| Compound | Space group | Case | Theory | Electron work function [eV] |
|---|---|---|---|---|
| CoNiSi4 | R-3m | (11-20) surface, 5.7 Å film | PBEsol | 4.94 |